Q: What does SevenNet-l3i5 (machine-learned potential) give for Pb2HfSnO6 in #25?
A: The mean atomic volume is 14 Å³ per atom.

Task: estimate the SevenNet-l3i5 (machine-learned potential) result for rhombohedral CsGeCl3 in R3m (+1.5% uniaxial strain along [1-100], other dimensions held).
Answer: strain energy 0.386 meV/atom and σ_uniaxial (tensile > 0) 0.236 GPa

Q: What does PBEsol give for YSc2Ga2N5 in #44 (remark: doubtful: it includes the strain energy of another functional's geometry)?
A: The E_form is -1.2 eV/atom.

Q: What does HSE06 give for YIn2GaO6 in R3?
A: The theoretical lowest direct band-gap energy E_dir is 3.671 eV.

Task: estimate the r2SCAN result for ZrTi2W3N6 in #156.
Answer: ρ_calc 11.05 g/cm3, average nearest-neighbor distance 2.169 Å, lattice constant a 2.896 Å, lattice constant c 17.02 Å and ⟨d⟩ from the Zr site to its 6 NNs 2.315 Å

Q: What does LDA give for germanium(II) sulfide (GeS) in #186?
A: The theoretical band gap Eg is 0.9 eV.
As measured, GeS (orthorhombic, Pnma) has a band gap of 1.8 eV.

Q: What does PBEsol give for ScTaAl2As2 in #22?
A: The mean atomic volume is 17 Å³ per atom.

Task: estimate the vdW-DF-cx result for IrAl3 in #166 (-0.8% uniaxial deformation along [1-100]) (remark: doubtful).
Answer: average band velocity magnitude at EF 6.306 10⁵ m/s

Q: What does PET-MAD-S 1.6 (machine-learned potential) give for ordered ZnSe0.25Te0.75 in #160?
A: The mean atomic volume is 27 Å³ per atom.

Task: estimate the PBEsol result for SnSi4C5 in I-4m2 (at 10 GPa).
Answer: lattice constant a 3.122 Å, lattice constant c 22.20 Å, ρ_calc 4.468 g/cm3, average nearest-neighbor distance 1.894 Å, shortest center-to-vertex distance in the Si coordination polyhedron 1.861 Å and longest center-to-vertex distance in the Si coordination polyhedron 1.882 Å

Task: estimate the LDA result for Co4InAl in P-6m2.
Answer: near-Fermi-level density of states (DOS, window half-width ≈ 0.2 eV) 1.710 states/eV per atom, spin polarization P close to the Fermi level -59.42 % and maximum local spin moment 1.135 μB

Task: estimate the PBEsol result for silver indium disulfide (AgInS2) in #166.
Answer: energy relative to the I-42d phase 44.34 meV/atom

Task: estimate the MACE-MPA-0 (machine-learned potential) result for TiVWGe6 in #3 (remark: without LO-TO splitting).
Answer: highest Γ-point phonon frequency 292 1/cm

Q: What does PBE give for Ba2SnNbO6 in #123?
A: The E_form is -2.5 eV/atom.

Q: What does SCC-DFTB (tight binding) give for lonsdaleite elemental silicon?
A: The lowest ω_opt(Γ) (< 0 if imaginary) is 125.6 1/cm.

Q: What does PW91 give for copper indium oxide (CuInO2) in #99?
A: The near-Fermi-level density of states (DOS, window half-width ≈ 0.2 eV) is 0.372 states/eV per atom.

Q: What does PET-OMAD-S (machine-learned potential) give for ordered W0.5Mo0.5N in #156?
A: The E_form is -0.3 eV/atom.

Q: What does PBEsol give for ordered W1.5Mo1.5BP in #38 (ε_biax = -1% in the (001) plane)?
A: The longest center-to-vertex distance in the W coordination polyhedron is 3.040 Å and the (001) out-of-plane strain is 0.826 %.

Q: What does PBE give for Fe2Co4AgSi in #166?
A: The near-Fermi-level density of states (DOS, window half-width ≈ 0.2 eV) is 0.498 states/eV per atom, the spin polarization P close to the Fermi level is -12.65 % and the maximum local spin moment is 2.785 μB.

Q: What does LDA give for zinc-blende Sn0.5Ge0.5 (P = 1 GPa) (remark: without LO-TO splitting)?
A: The highest Γ-point phonon frequency is 244 1/cm.

Task: estimate the PET-OMat-S (machine-learned potential) result for W2AlN3 in Immm (at 8 GPa).
Answer: mean atomic volume 9 Å³ per atom

Task: estimate the PBEsol result for Ba3Zr2HfO9 in #123 (remark: doubtful).
Answer: hole effective mass mh* harmonically averaged over directions 1.211 m₀

Q: What does PBEsol give for W2TeO9 in #65 (-3.6% uniaxial deformation along [001], cell otherwise fixed)?
A: The strain energy is 39.84 meV/atom and the σ_uniaxial (tensile > 0) is -24.92 GPa.

Task: estimate the LDA result for zinc silicon nitride (ZnSiN2) in #187.
Answer: mean atomic volume 11 Å³ per atom

Q: What does PBE+U give for LaBMnO5 in P31?
A: The total magnetic moment per atom is 0.4 μ_B/atom.

Q: What does PBEsol give for palladium disulfide (PdS2) in #164 (P = 3 GPa) (remark: doubtful)?
A: The average band velocity magnitude at EF is 4.797 10⁵ m/s.

Task: estimate the r2SCAN result for manganese distannide (MnSn2) in #140.
Answer: near-Fermi-level density of states (DOS, window half-width ≈ 0.2 eV) 0.569 states/eV per atom, spin polarization P close to the Fermi level -17.36 % and maximum local spin moment 3.087 μB
As measured, MnSn2 (I4/mcm) has an ordered moment of 2.33 μB (for Mn).

Q: What does PBE give for B1 titanium(IV) carbide?
A: The near-Fermi-level density of states (DOS, window half-width ≈ 0.2 eV) is 0.151 states/eV per atom and the average band velocity magnitude at EF is 5.675 10⁵ m/s.

Q: What does rev-vdW-DF2 give for Al2PCl in #156 (in the unit cell of Ga2PCl)?
A: The average nearest-neighbor distance is 2.502 Å and the ⟨d⟩ from the Al site to its 3 NNs is 2.509 Å.

Task: estimate the HSE06 result for PbVO3 in #99 (ε_biax = +2.25% in the (001) plane) (remark: doubtful: the step to a band edge, which was taken from another method's bands, may not hold here).
Answer: theoretical band gap Eg 3.0 eV

Q: What does PBEsol give for Ca2ScNbO6 in #25 (in the unit cell of Sr2ScNbO6)?
A: The average nearest-neighbor distance is 2.023 Å and the ⟨d⟩ from the Ca site to its 12 NNs is 2.857 Å.

Q: What does PET-MAD-S 1.6 (machine-learned potential) give for ordered ZnGe0.5Si0.5N2 in #4 (+1% biaxial strain in (001), no Poisson relaxation)?
A: The strain energy is 3.037 meV/atom and the average in-plane stress (tensile positive) is 4.419 GPa.